PET-MAD-S 1.6 (machine-learned potential) run on Nb2Si (space group I4/mcm), (100) surface, 6.1 Å film finished: specific surface energy = 3.20 J/m^2
MS0 run on Mg3Gd (space group Fm-3m) (remark: not the ground state) finished: near-Fermi-level density of states (DOS, window half-width ≈ 0.4 eV) = 0.464 states/eV per atom, electron spin polarization in an energy window around EF = 5.71 %, highest spin moment of any atom = 7.053 μB
HISS run on Al1 In1 Pt4 Y2, thin (10-10)-oriented layer, around 8 angstroms thick, outermost platinum swapped out for silver finished: near-Fermi-level density of states (DOS, window half-width ≈ 0.2 eV) = 0.435 states/eV per atom
SOGGA run on TiPo (space group P63/mmc), Sb substituting for Po, 1 in 18 (remark: doubtful: the cells may differ in a second way, such as a distortion that only some of them made, so their differences needn't come from the stated change) finished: near-Fermi-level density of states (DOS, window half-width ≈ 0.4 eV) = 1.138 states/eV per atom
AM05 run on Ba5 Bi3 (space group P6_3/mcm, hexagonal), substitutional La on the Ba site (La_{Ba}) (14-fold site), 1 of 20 replaced (remark: doubtful: it includes the strain energy of another functional's geometry) finished: substitutional energy = 0.64 eV
hybrid DFT (HSE06) run on Co1 S2 Ti3 Zr3 (space group P-62m, hexagonal) finished: near-Fermi-level density of states (DOS, window half-width ≈ 0.4 eV) = 0.479 states/eV per atom, Voigt–Reuss–Hill shear modulus = 90.82 GPa, modulus of elasticity (Hill average) = 227.7 GPa, elastic modulus C11 = 253.7 GPa, elastic modulus C12 = 84.67 GPa, elastic modulus C13 = 112.7 GPa
DFT (r2SCAN) run on Hf4NiSi (space group P4/mcc), Al substituting for Ni, 1 in 4 finished: a = 6.531 Å, length of lattice vector c = 5.203 Å, ⟨d⟩ from the doped site to its 10 NNs = 2.767 Å, relative change in volume per atom = 1.493 %
SevenNet-0 (machine-learned potential) run on Al7 As5 N2 (space group Cm, monoclinic), substitutional Si on the As site (Si_{As}) (site 3 of 3), 1 of 10 replaced finished: substitutional energy = 1.23 eV
PET-OMAD-S (machine-learned potential) run on YScSe2 (space group P-3m1), neutral Sc-on-Se antisite, 36-atom cell, from the pure elements finished: ΔEf = 6.27 eV
DFT-PBEsol run on AuPd2InSn2 (space group P-3m1) finished: E_form = -0.30 eV per atom
DFT (LDA) run on Au3 Ca1 Zn3, thin (0001)-oriented layer, ca. 10 Å thick, in the ordered crystal's own setting, outermost Ca sites occupied by Ba finished: near-Fermi-level density of states (DOS, window half-width ≈ 0.2 eV) = 0.363 states/eV per atom
HSE12s run on C1 La6 O5 (space group C2/m, monoclinic), neutral O vacancy defect (Vac_{O}) (site 1 of 3), 36 atoms/cell finished: near-Fermi-level density of states (DOS, window half-width ≈ 0.4 eV) = 0.321 states/eV per atom
DFT (r2SCAN) run on Ti2GaC MAX phase (space group P6_3/mmc, hexagonal), substitutional Cu on the Ga site (Cu_{Ga}), doped with 12.5% copper finished: a = 3.060 Å, length of lattice vector c = 13.38 Å, ⟨d⟩ from the doped site to its 12 NNs = 2.932 Å, relative change in volume per atom = -0.336 %
HSE06+D3(BJ) run on GeSe2 (germanium diselenide) (space group C2/m, monoclinic) finished: theoretical largest gap near EF = 1.593 eV, theoretical E_gap (HOMO-LUMO) = 1.593 eV; vs lab value: GeSe2 (amorphous): optical gap = 2.25 eV
DFT (r2SCAN) run on Cr1 H1 O2 (space group Cc, monoclinic) finished: highest spin moment of any atom = 2.526 μB
DFT (LDA) run on Ag2TeI4 (space group I4/m), (100) surface, 12.0 Å film finished: EA = 5.30 eV
r2SCAN+D3(BJ) run on Cu8 In1 (space group I4/mmm, tetragonal), (100) face, thickness t = 15.5 Å finished: specific surface energy = 2.13 J/m^2
r2SCAN+D3(BJ) run on SrS2O6 (strontium dithionate) (space group R3, rhombohedral), two-dimensional (2D) nanosheet, 1-layer slab finished: ionisation energy = 8.36 eV
EV93 run on Cl3 Rb1 (space group P-1, triclinic), (100) face, thickness t = 5.5 Å finished: theoretical direct gap Eg,dir = 2.736 eV
DFT (LDA) run on K2PbSeTe (space group P-1), Au substituting for Pb, 1 in 6 finished: net spin magnetisation per cell = 0.994 μB, highest spin moment of any atom = 0.145 μB
N12 run on Cs2PbCl6 (cesium hexachloroplumbate(IV)) (space group P-3m1, trigonal), (10-10) face, thickness t = 6.3 Å finished: EA = 4.47 eV
DFT (r2SCAN) run on Co3 Fe2 Ge1 (space group P-3m1, trigonal), neutral Ge vacancy defect (Vac_{Ge}), 36 atoms/cell (remark: doubtful) finished: near-Fermi-level density of states (DOS, window half-width ≈ 0.4 eV) = 0.329 states/eV per atom, electron spin polarization in an energy window around EF = 1.84 %, net spin magnetisation per cell = 62.41 μB
PBEsol+DMFT run on hexagonal BaFeO3, substitutional B on the O site (B_{O}) (site 1 of 2), 1 of 18 replaced finished: largest local d moment surviving at long times in the paramagnet = 4.570 μB, largest instantaneous d-shell magnetic moment = 4.615 μB
HSE06+D3(BJ) run on Ga1 In1 S1 Se2 (space group R3m, rhombohedral), two-dimensional (2D) nanosheet, 3L (remark: doubtful: the run may have ended in a false, metastable or unconverged electronic or spin state) finished: theoretical direct gap Eg,dir = 0.374 eV